We ran rev-vdW-DF2 on the reaction TaI5(g) + 13/8 Si2H6(g) → TaSi2(s) + 5/4 SiI4(g) + 39/8 H2(g) (remark: this method missed its lab check, putting depositions too far uphill) and found that its electronic reaction energy is -1.94 eV, its reaction free energy with each gas at 1 bar (200 °C) is -3.71 eV, its reaction free energy with each gas at 1 bar (300 °C) is -4.03 eV and its reaction free energy with each gas at 1 bar (400 °C) is -4.37 eV.